Computed values

transition-state theory on RPBE//r2SCAN+rVV10 predicts that the etch step (*O)3SiF + CF2(g) → (*O)2SiF-CF2-*O (CF2 inserting into the Si-O back bond) on amorphous SiO2 with 4.1 OH per nm² (at a site with one Si that starts bonded to F at 1.56, O at 1.61, O at 1.62 and O at 1.63 Å, whose 1.61 Å bond breaks, 1.45 nm² cell) (remark: r2SCAN+rVV10 missed its lab check on barriers; one patch of a glass that a learned potential made; one site of one small amorphous model; the surface is metastable, as it has a lower form) has a log₁₀ of the barrier-crossing rate (s⁻¹ per free site) from the gas phase at 25 °C and 1 Torr of -12.8, a log₁₀ of the barrier-crossing rate (s⁻¹ per free site) from the gas phase at 250 °C and 1 Torr of -7.1 and a log₁₀ of the barrier-crossing rate (s⁻¹ per free site) from the gas phase at 600 °C and 1 Torr of -3.9.
HSE06 on r2SCAN geometries gives an O atom (bonded to 4 In; 2.87 Å from the defect) at an O vacancy holding one H (charge -1; as H on metal; the missing O was bonded to 3 In; nearest metals In at 2.1 Å, In at 2.2 Å, In at 2.3 Å, In at 2.6 Å and In at 3.6 Å) in amorphous In-Ga-Zn oxide (In:Ga:Zn = 10:1:1) (remark: such values missed their lab check; a learned potential made the glass; it may ionize in a larger cell; metals trap two of the electrons, and in HSE06 such forms are almost never as stable as charge +1) a ¹⁷O quadrupolar coupling constant C_Q of 1.60 MHz.
RPBE//rev-vdW-DF2 gives the dissociation step Al(L)Cl* → Al(L)* + Cl* (L = N,N'-dimethylacetamidinate) on the Al/Rh-terminated RhAl(110) slab (Me-amd: N,N'-dimethylacetamidinate) (remark: this method puts whole depositions too far uphill) a reaction energy for separately adsorbed reactants and products of -0.19 eV.
scalar-relativistic r2SCAN gives a neutral Fe atom interacting with a neutral Ba atom in vacuum (lowest state found, repulsive part of V(R), classical collision of moving Ba with stationary Fe, lab-frame projectile energy) (remark: not checked against measurements) a nuclear stopping cross-section Sn(E) at E = 346 eV of 589 eV Å², a nuclear stopping cross-section Sn(E) at E = 1038 eV of 1150 eV Å², a nuclear stopping cross-section Sn(E) at E = 3459 eV of 2160 eV Å² and a nuclear stopping cross-section Sn(E) at E = 10377 eV of 3430 eV Å².
harmonic transition-state theory on RPBE//rev-vdW-DF2 predicts that cyclo[CCCH(O)CHCHCH]* → CHCHCHCCCHO* on Ru(10-11) has a log10(k1/s⁻¹), forward step, T = 200 °C of 6.0, a log10(k1/s⁻¹), forward step, T = 300 °C of 7.4, a log10(k1/s⁻¹), forward step, T = 400 °C of 8.3 and a log10(k_−1/s⁻¹), reverse step, T = 300 °C of -1.3.
RPBE//rev-vdW-DF2 gives the reaction AlH2(iPr-amd)* → AlH(iPr-amd)* + H* on Al-terminated θ-CuAl2(001) (iPr-amd: N,N'-diisopropylacetamidinate) (remark: the reactant is unbound in this method, so this means little; the top lies below the separated reactants or products) a transition-state energy relative to the adsorbed reactant of -0.44 eV.
hybrid DFT (HSE06) predicts that a stack of monoclinic HfO2(001) between Ti3AlC(001) electrodes (interface (2)) (remark: one small model of the interface; run without spin; this method failed its lab check) has a barrier for electron emission from the metal Fermi level to the oxide conduction band edge of 0.86 eV.
r2SCAN + Boltzmann transport with a constant mean free path gives orthorhombic WP2 (r2SCAN-relaxed structure, a < c < b) (remark: this method missed its lab check; a component's sign depends on the scattering that is assumed; so anisotropic that a polycrystal's value can lie far from the mean) an initial slope dρ_H/dB of the ordinary Hall resistivity for B ∥ a at 295 K (negative if electron-like) of -6.11 ×10⁻¹⁰ m³/C, an ordinary RH at 295 K (H ∥ b, low-field limit, negative if electron-like) of 4.32 ×10⁻¹⁰ m³/C, an ordinary weak-field Hall coefficient at 295 K with the field along the c axis (negative for electron-like carriers) of -18.4 ×10⁻¹⁰ m³/C and a direction-averaged ordinary low-field Hall coefficient RH at 295 K (negative for electrons) of -6.73 ×10⁻¹⁰ m³/C.
LAK on r2SCAN geometries gives a Zn atom (neighbours O at 1.95, 2.07, 2.09 and 2.11 Å; nearest metal Zn at 2.75 Å; 2.35 Å from the defect) at an O vacancy (charge +1; the missing O was bonded to 2 In, 1 Ga and 1 Zn; nearest metals In at 1.9 Å, Zn at 2.3 Å, In at 2.8 Å, Ga at 3.3 Å and Ga at 3.4 Å) in a-InGaZnO4 (cooling rate 270 K/ps) (remark: a learned potential made the glass; it may ionize in a larger cell; this form is never the stable one in HSE06) a spin-up minus spin-down s-electron count in the atomic PAW sphere of 0.008 electrons, a p-projected spin density integrated over the atomic PAW sphere of 0.007 electrons and a d-orbital spin population in the atom's PAW sphere of 0.008 electrons.
scalar-relativistic MP2 gives a neutral Li atom interacting with a neutral O atom in vacuum (vs. Ecm, classical scattering on the repulsive part of V(r), lowest state found) (remark: not checked against measurements) a momentum transfer cross-section σmt at a collision energy of 100 eV of 0.806 Å², a momentum transfer cross-section σmt at a collision energy of 300 eV of 0.352 Å², a momentum transfer cross-section σmt at a collision energy of 1000 eV of 0.123 Å² and a momentum transfer cross-section σmt at a collision energy of 3000 eV of 0.0354 Å².
rev-vdW-DF2 gives orthorhombic ZrSi2(110) surface in Cmcm, orthorhombic (outer planes as cut: Si/Zr/Zr/Si at depths of 0.0/0.5/1.3/1.8 Å, axes: 3.7 × 14.8 × 3.7 Å) (remark: not checked against measurements) a work function Φ of 4.4 eV. As measured, ZrSi2 (Cmcm) has a work function of 3.95 eV.
DFT (r2SCAN) predicts that Fe-doped polar orthorhombic Hf0.5Zr0.5O2 (Pca2₁) with Fe on 12.5% of cation sites and charge-compensating vacancies on 3.12% of O sites (zero external stress, single Hf14Zr14Fe4O62 SQS cell, concerted ferroelectric switching by O migration across the cation layers via Pbcm) (remark: not checked against measurements; includes an atom's hop to another site; an electronic state is unsure) has a polarisation switching barrier of 140.2 meV per formula unit, an energy of the polarization-reversed state with respect to the starting state, for a fixed dopant arrangement of 19.1 meV per formula unit and a switched charge density along c divided by two (Ps) of 73.9 μC/cm2.
transition-state theory on rev-vdW-DF2//r2SCAN+rVV10 (no better than guessing on published processes) gives the initial uptake of tricarbonyl(trimethylenemethane)ruthenium after the inhibitor acetic acid (100 Pa; a full layer wherever it stays) on Si(100)-(2×1):H with one H per dimer atom versus amorphous SiO2 with 4.1 OH nm⁻² (10 Pa precursor partial pressure) (remark: this method missed its lab check on sticking probabilities; first steps on ideal surfaces, not a film's selectivity; one patch of a glass that a learned potential made; the limits are for a further step that takes 1 s or no time; the reference surface relaxed to a lower form; the slab has a lower form; this approach missed its lab check on selectivity; uptake on H-terminated Si is rough; uptake on SiO2 may be too high) a lower limit on log10 of the uptake rate on H-terminated Si normalized to that on SiO2 at 150 °C of 2.9 and an upper bound on log₁₀[r_uptake(H-terminated Si)/r_uptake(SiO2)] at T = 150 °C of 4.2.
ωB97M-V/SMD//B3LYP-D4 gives the first intermediate of Si–O bond scission in Si(OSiH3)3-OSiH3 (SiO2 cluster model) by H3PO4 in water (3 further explicit waters, etchant at 1 mol/L, associative path; at this point: adduct) a WBI of the Si–O bond to the leaving group of 0.63, an IAO charge on the central Si atom of 1.85 e and an IAO atomic charge on the departing O atom of -0.98 e.
rev-vdW-DF2//r2SCAN+rVV10 gives the reaction Hacac → C5H8O2* (in which the surface's Si-Si bond parts; Hacac = acetylacetone (enol)) on H-terminated Si(100)-(2×1), one H per surface dimer atom (simulation cell cross-section 1.18 nm²) (remark: r2SCAN+rVV10 missed its lab check on barriers) a transition-state energy relative to the adsorbed state of 1.37 eV and a ΔETS (vs. separated reactants) of 1.02 eV.
ωB97X-D3(BJ) gives the reactant complex of the gas-phase ligand exchange SnCl2 + Zn(C2H5)2 → Sn(C2H5)Cl + Zn(C2H5)Cl (singlet) a Sn-Cl bond length (bond that breaks during the reaction) of 2.37 Å, a MBO(Sn–Cl) for the bond broken during the reaction of 0.93, a Zn-C bond length (bond that breaks during the reaction) of 1.98 Å, a MBO(Zn–C) for the bond broken during the reaction of 0.93, a r_Sn–C (bond formed during the reaction) of 3.80 Å and a Mayer bond index of the Sn-C bond that the reaction creates of 0.00.
RPBE on rescaled rev-vdW-DF2 geometries gives a subsurface Cl interstitial in NiSi(010) (Ni/Si termination) (axes b < a < c, 1.7 Cl atoms/nm², most stable site 2.15 to 4.3 Å deep) (remark: the same calculation in rev-vdW-DF2 missed its lab check on pure metals; a host atom moved far off its site; metastable, as a structure with a displaced host atom lies over 1 eV lower) an absorption energy E_abs of Cl referenced to HCl(g) − 1/2 H2(g) (negative when exothermic) of 5.89 eV and an E_rel with respect to Cl_ads of 6.87 eV.
RPBE//r2SCAN+rVV10 predicts that the etch step *RhF2 + *F → RhF3(g) (the Rh is an adatom, and takes F from the terrace) on Rh(111) + 4.0 F nm⁻² (terrace) (0.99 nm^2 surface supercell) (remark: not checked against measurements; its electronic state is in doubt; r2SCAN+rVV10's magnetism here may be an artefact; the open-shell product is less sure) has a ΔE to the separated products of 2.19 eV, a reaction energy of the product desorption step of 1.80 eV and a desorption energy of the gas-phase product from its most stable adsorbed configuration found of 2.29 eV.
HSE06 on r2SCAN geometries gives an In atom (bonded to 5 O; 3.45 Å from the defect) at interstitial H (charge -1; as H on metal; nearest metals In at 1.8 Å, Ga at 2.0 Å, Ga at 2.6 Å, Zn at 2.8 Å and In at 3.4 Å) in amorphous mixed oxide of indium, gallium and zinc in the atomic proportions 5:1:3 (remark: such values missed their lab check, which had only other elements; a learned potential made the glass; usually not the lowest form at this charge; the sign means little, as η is near 1) a ¹¹⁵In NMR quadrupolar coupling parameter C_Q of -157 MHz.
r2SCAN + T-matrix and Boltzmann transport gives As on O's site in monoclinic HfO2 in P21/c (threefold O site, charge -1, As relaxed off the site, no free-carrier scattering, averaged over directions) (remark: this method missed its lab check on dopants that give free carriers; the defect's scattering is probably a little low; the host's anharmonic force constants fit less well than usual) a defect concentration nd that lowers κL by 10% at 300 K of 2.3e+19 cm⁻³ and a defect concentration nd that lowers κL by 50% at 300 K of 3.7e+20 cm⁻³.
LAK on r2SCAN geometries predicts that an H atom (neighbours Ga at 1.63 Å (which has 3 O), Zn at 1.92 Å (3 O); nearest O at 2.65 and 2.71 Å) at an O vacancy holding one H (charge 0; as H on metal; the missing O was bonded to 2 Ga and 1 Zn; nearest metals Zn at 1.9 Å, Ga at 2.0 Å, Ga at 2.5 Å, Ga at 2.7 Å and Ga at 3.2 Å) in amorphous Ga-Zn oxide (Ga:Zn = 2:1) (remark: not checked against measurements; a learned potential made the glass; this form is never the stable one in HSE06) has a Fermi contact term of the ¹H hyperfine interaction of 21.8 MHz, a ¹H hyperfine coupling tensor principal component (smallest in magnitude) of 18.7 MHz, an intermediate-magnitude principal value of the ¹H hyperfine tensor of 20.6 MHz and a strongest principal hyperfine coupling to the hydrogen-1 nucleus of 26.0 MHz.
ωB97M-V//ωB97X-D3(BJ) predicts that the gas-phase dissociative electron attachment e⁻ + HfPhCl3 → HfPhCl2⁻ + Cl (remark: not checked against measurements) has a thermochemical reaction threshold ΔE(0 K) of 4.31 eV.
hybrid DFT (HSE06) gives a P-for-In substitution in bixbyite In2O3 (global-minimum configuration found for each charge state) (remark: not checked against measurements) a ΔEf (q = +2, EF = E_VBM) at a hydrostatic volume change ΔV/V0 = -1.5% of -42 meV, a ΔEf (q = +2, EF = E_VBM) at a hydrostatic volume change ΔV/V0 = +1.5% of 28 meV, a change in defect formation energy at -2% biaxial strain in the (001) plane, most favorable orientation, charge state +2, Fermi level at the VBM of -118 meV, a change in defect formation energy at +2% biaxial strain in the (001) plane, most favorable orientation, charge state +2, Fermi level at the VBM of -78 meV, a formation enthalpy change of the defect in charge state +2 with uniaxial loading along [110] to -1% strain, preferred orientation, Fermi energy at the valence-band edge of -36 meV and a formation enthalpy change of the defect in charge state +2 with uniaxial loading along [110] to +1% strain, preferred orientation, Fermi energy at the valence-band edge of -68 meV.
RPBE on rescaled r2SCAN geometries gives the W-Cl pair (W on Cu's site and Cl on Cu's site) in cubic Cu in Fm-3m, cubic (separated by 2.47 Å, their lattice sites by 2.53 Å, 4 host atoms adjacent to both, 108-site supercell) (remark: the same calculation in r2SCAN missed its lab check on indium's pairs in Cu and Ag) a pair binding energy (positive when binding is favorable) of -0.071 eV.
ωB97M-V//PBE0-D3(BJ) predicts that the gas-phase reaction FeCpCl(CO)2 → FeCl(CO)2 + Cp (remark: not checked against measurements; unsure, as CCSD(T) disagrees; a ground state's spin is unsure) has a bond dissociation enthalpy at 298 K of 260.7 kJ/mol, a reaction free energy at 298 K and 1 bar of 189 kJ/mol, a reaction free energy at 500 K and 1 bar of 142 kJ/mol and a reaction free energy at 700 K and 1 bar of 94 kJ/mol.
r2SCAN on r2SCAN+rVV10 geometries gives Al_Hf at the 180° domain wall on (100) in polar orthorhombic HfO2 (space group Pca2_1) (no sign change of the tetragonal X2⁻ mode, polar layers in register, net charge -1, defect at fractional position (0, 0, 0) of the nonpolar parent, wall area 51 Å² per defect) (remark: not checked against measurements; uncorrected for its images' field, which can attract the wall) an abs(ΔE) between the two domains of 0.011 eV.
PW6B95-D3(BJ)//ωB97X-D3(BJ) gives the reactant complex of the gas-phase abstraction Ru(EtCp)(dmpd) + OH → Ru(CH3C(CH2)CHC(CH2)CH2)(EtCp) + H2O (doublet; dmpd: 2,4-dimethylpentadienyl) (remark: not checked against measurements) an enthalpy minus the summed enthalpies of the isolated reactants, all at 298 K of -98.4 kJ/mol.
optB88-vdW//rev-vdW-DF2 gives H loss from CH2C* to give CHC* and H* on the Si-terminated (210) facet of TiSi (axis convention b < c < a) (remark: the same calculation in rev-vdW-DF2 missed its lab check) a transition-state energy relative to the adsorbed reactant of 1.11 eV.
scalar-relativistic r2SCAN gives a neutral Be atom interacting with a neutral Tc atom in vacuum (most stable electronic state found within the spin-unrestricted approach) a mean-square total spin ⟨S²⟩ at a distance of 0.35 Å of 0.75, a mean-square total spin ⟨S²⟩ at a distance of 0.4 Å of 0.75, a mean-square total spin ⟨S²⟩ at a distance of 0.45 Å of 0.75, a mean-square total spin ⟨S²⟩ at a distance of 0.5 Å of 0.75, a mean-square total spin ⟨S²⟩ at a distance of 0.6 Å of 0.75 and a mean-square total spin ⟨S²⟩ at a distance of 0.7 Å of 0.75.
r2SCAN+rVV10 gives Ca-Zr co-doped wurtzite GaN with 12.5% Ca and 12.5% Zr on the cation sites (zero stress, single Ga36Ca6Zr6N48 SQS, monodomain state) a clamped-ion piezoelectric coefficient e33 of -0.81 C/m², an internal-strain term of e33 of 2.26 C/m² and a clamped-ion elastic constant C33 of 373 GPa.
harmonic transition-state theory on RPBE//rev-vdW-DF2 gives the loss of one Br atom from adsorbed ZnBr2 to the Mo(110) surface, leaving ZnBr* and Br* (remark: no saddle, as the path falls straight to the products; a reactant or product has no intact minimum) a 300 °C reverse rate constant per site at unit coverages, log10(k/s⁻¹) of 8.8.
r2SCAN+rVV10 gives Hf(MeCp)2Me(OMe) adsorbed on hydroxylated monoclinic ZrO2(-111), with 4.5 bridging OH per nm² (molecularly adsorbed at 0.75 per nm²) a total Bader charge summed over the adsorbate atoms, net of nuclear charge of 0.02 e and a vacuum level shift upon adsorption of -0.42 eV.